Crystal & Symmetry & System & Method & Result \\
\hline
orthorhombic IrPt₂Al₃ & No. 69 & Zn(Al) (next to 4 Al, 2 Ir and 6 Pt), 1-in-12 replacement & rev-vdW-DF2 & DOS within ~0.4 eV of E_F 0.229 states/eV per atom \\
trigonal Cd₂Zn₂SeTe₃ & No. 156 & - & SG4 & computed energy separation between the highest filled and lowest empty states 0.171 eV \\
tetragonal TlHBr₂(100) surface & No. 140 & 7.3 Å thick film & HSE06 hybrid DFT & height difference between the highest and lowest nuclei in the film 6.732 Å; shortest nearest-neighbor distance 1.465 Å \\
In2AsSb & Pmc21 & - & r2SCAN meta-GGA & volume 31.8 Å³ per atom \\
Sr8Pd5Au & I-4 & neutral Au-on-Pd antisite (site 2 of 2), 28-atom cell, from the pure elements & SevenNet-0 (machine-learned potential) & energy of formation -0.37 eV \\
tetragonal Zr₃Te & No. 123 & P(Te), 1-in-8 replacement & v2-sregTM & DOS within ~0.4 eV of E_F 0.907 states/eV per atom \\
monoclinic W₂Mo₉(100) surface & No. 12 & 9.6 Å thick film & r2SCAN meta-GGA & DOS within ~0.2 eV of E_F 0.767 states/eV per atom \\
rhombohedral In₃Se₄ & No. 166 & Pd(In) (3-fold site), 1-in-12 replacement & TM & DOS within ~0.4 eV of E_F 0.213 states/eV per atom \\
monoclinic IrSbP & No. 14 & - & r2SCAN meta-GGA & volume 18.7 Å³ per atom \\
orthorhombic Mn₂Co₃Si & No. 65 & - & TASK & DOS within ~0.4 eV of E_F 0.614 states/eV per atom; spin polarisation near the Fermi level -14.61 %; largest on-site spin moment 3.615 μB \\
monoclinic Cd₂Zn₃S₅(010) surface & No. 8 & 5.8 Å thick film & DFT (PBEsol) & electron affinity (EA) 3.84 eV \\
Ba9Ga4 & I4/m & (110) surface, 9.4 Å film & HSE06 hybrid DFT & computed band-gap energy 0.00 eV \\